Li4TaNb3O12 (space group R3) by MPB, on r2SCAN with the gap of HSE06 -> minimum wavelength for anomalous GVD in a waveguide 622 nm
MoAlB MAB phase (space group Cmcm), (010) surface by r²SCAN -> work function φ 3.19 eV
Os6Ta2B (space group Fm-3m) by r²SCAN -> bulk modulus B 353 GPa
MgCdZn2S4 (space group I-42m) by r²SCAN -> highest principal lattice thermal conductivity (LTC) at room temperature from an r2SCAN phonon BTE calculation 11.44 W/m·K